DFT (PBEsol) predicts that an I_Se center (next to 3 Cd and 1 Zn) in Cd3Zn5S5Se3 (space group Pm, #6) (1/6 substitution) has a ΔE_sub of 1.47 eV.